First-principles data

Al3C (R-3m, No. 166) by BEEF-vdW -> density of states within about 0.2 eV of the Fermi level 0.241 states/eV per atom, mean Fermi velocity 8.760 10⁵ m/s
niobium gallium carbide (R3m, No. 160) by r²SCAN -> density of states within about 0.2 eV of the Fermi level 0.380 states/eV per atom, mean Fermi velocity 4.956 10⁵ m/s
CoBiSe (Pmn21), on the lattice of CoBiTe by HSEsol -> density of states within about 0.2 eV of the Fermi level 0.121 states/eV per atom
SrIrO3 (Imma) by r²SCAN -> density of states within about 0.2 eV of the Fermi level 0.733 states/eV per atom
ZrTiNb2N4 (Pmmm, No. 47), same cell size and shape as ZrTiV2N4 by AM05 -> density of states within about 0.2 eV of the Fermi level 0.412 states/eV per atom
CaFe2Si2 (I4/mmm, No. 139), uniaxially strained by -1% along [100] by HSE12 -> density of states within about 0.2 eV of the Fermi level 0.312 states/eV per atom, spin polarisation near the Fermi level -22.75 %, largest spin moment on one atom 3.190 μB
Zn4Pt2InAl (P-6m2, No. 187) by r²SCAN -> density of states within about 0.2 eV of the Fermi level 0.230 states/eV per atom
CaYSeS (R3m, No. 160), shear strain of +1.2% between the [0001] and [1-100] directions by r²SCAN -> density of states within about 0.2 eV of the Fermi level 0.349 states/eV per atom, mean Fermi velocity 6.260 10⁵ m/s, energy relative to the unstrained cell 0.648 meV/atom, shear stress 0.745 GPa
Fe2CoPd2Ni (P4mm) by PBEsol+SOC -> density of states within about 0.2 eV of the Fermi level 1.046 states/eV per atom, largest spin moment on one atom 2.905 μB, largest orbital moment on one atom, in size 0.099 μB
MnGaSi (I4/mmm, No. 139), +2% (001) biaxial strain by HSE06 -> density of states within about 0.2 eV of the Fermi level 0.199 states/eV per atom, energy relative to the unstrained cell 11.25 meV/atom, mean in-plane stress, positive in tension 6.631 GPa
RuTiAl (I4mm, No. 107), shear strain of +6.75% between the [110] and [001] directions by LAK -> density of states within about 0.2 eV of the Fermi level 0.389 states/eV per atom, mean Fermi velocity 2.634 10⁵ m/s, spin polarisation near the Fermi level 25.56 %, largest spin moment on one atom 0.621 μB
Sc4RuAg3 (P4/mmm) by PBEsol -> density of states within about 0.2 eV of the Fermi level 0.764 states/eV per atom, shear modulus (Hill average) 36.28 GPa, Young's modulus (Hill average) 97.41 GPa, elastic constant C11 150.2 GPa, elastic constant C12 79.69 GPa, elastic constant C13 88.47 GPa
ordered W0.5Mo0.5Rh (I4/mmm, No. 139) by LDA -> density of states within about 0.2 eV of the Fermi level 0.495 states/eV per atom, mean Fermi velocity 7.084 10⁵ m/s
WTiN (P2/m, No. 10) by rVV10 -> density of states within about 0.2 eV of the Fermi level 0.602 states/eV per atom
YAuSi (P63mc, No. 186) by HSE06 -> density of states within about 0.2 eV of the Fermi level 0.363 states/eV per atom
SrMgAg5 (I-4m2, No. 119), uniaxially strained by -1.5% along [001] by mBEEF -> density of states within about 0.2 eV of the Fermi level 0.361 states/eV per atom
HfIr3 (Pm-3m), +2.25% shear strain between [001] and [110] by LDA -> density of states within about 0.2 eV of the Fermi level 0.718 states/eV per atom, mean Fermi velocity 4.960 10⁵ m/s
TaWSi2C4 (P3m1) by HISS+SOC -> density of states within about 0.2 eV of the Fermi level 0.273 states/eV per atom
TaNi2Ga (P4/mmm), on the lattice of VNi2Ga by PBEsol -> density of states within about 0.2 eV of the Fermi level 0.630 states/eV per atom, mean Fermi velocity 4.665 10⁵ m/s, Drude plasma energy (mean over directions) 6.583 eV, Drude plasma energy (in the basal plane) 6.880 eV, Drude plasma energy (along c) 5.946 eV, resistivity times mean free path, ρλ (mean over directions) 6.671 10⁻¹⁶ Ω m²
YLa (P-3m1) by PBEsol (remark: doubtful) -> density of states within about 0.2 eV of the Fermi level 1.837 states/eV per atom, mean Fermi velocity 2.092 10⁵ m/s
Ta2ZrWC3 (R3m, No. 160), same cell size and shape as Ta2NbWC3 by HSE06 -> density of states within about 0.2 eV of the Fermi level 0.283 states/eV per atom
TaRh (P4/mmm, No. 123), same cell size and shape as VRh by HSE06 -> density of states within about 0.2 eV of the Fermi level 0.513 states/eV per atom, mean Fermi velocity 8.841 10⁵ m/s
Hf2O (P-3m1, No. 164) by PBEsol -> density of states within about 0.2 eV of the Fermi level 0.246 states/eV per atom, mean Fermi velocity 6.401 10⁵ m/s, Drude plasma energy (mean over directions) 4.424 eV, Drude plasma energy (in the basal plane) 3.545 eV, Drude plasma energy (along c) 5.795 eV, resistivity times mean free path, ρλ (mean over directions) 17.50 10⁻¹⁶ Ω m²
TaCu3 (P-6m2, No. 187) by r²SCAN -> density of states within about 0.2 eV of the Fermi level 0.499 states/eV per atom, mean Fermi velocity 5.757 10⁵ m/s, Drude plasma energy (mean over directions) 6.299 eV, Drude plasma energy (in the basal plane) 6.787 eV, Drude plasma energy (along c) 5.188 eV, resistivity times mean free path, ρλ (mean over directions) 8.605 10⁻¹⁶ Ω m²
MoTa2VC2 (Pm, No. 6) by r2SCAN-L -> density of states within about 0.2 eV of the Fermi level 0.449 states/eV per atom
Ti2Si (P-62m) by MS1 -> density of states within about 0.2 eV of the Fermi level 0.563 states/eV per atom
TaRhNi4 (F-43m, No. 216), -1.5% (001) biaxial strain by r²SCAN -> density of states within about 0.2 eV of the Fermi level 1.007 states/eV per atom, energy relative to the unstrained cell 7.752 meV/atom, mean in-plane stress, positive in tension -7.160 GPa
VRh3Ga2 (P4/mmm) by LDA -> density of states within about 0.2 eV of the Fermi level 0.507 states/eV per atom
anti-ThCr2Si2-type Gd2BiO2 by PBEsol -> density of states within about 0.2 eV of the Fermi level 0.140 states/eV per atom, spin polarisation near the Fermi level -10.67 %, largest spin moment on one atom 6.830 μB
Zr3CuZn2 (P4/mmm, No. 123) by HSE06 -> density of states within about 0.2 eV of the Fermi level 0.700 states/eV per atom
Nb5Hf (C2/m, No. 12), uniaxially strained by -1.5% along [100] by HSE06 -> density of states within about 0.2 eV of the Fermi level 1.101 states/eV per atom, energy relative to the unstrained cell 1.361 meV/atom, uniaxial stress, positive in tension -1.968 GPa
SrRuIrSe6 (P312, No. 149) by PBEsol -> density of states within about 0.2 eV of the Fermi level 0.459 states/eV per atom, shear modulus (Hill average) 26.25 GPa, Young's modulus (Hill average) 70.42 GPa, elastic constant C11 136.2 GPa, elastic constant C12 83.49 GPa, elastic constant C13 55.41 GPa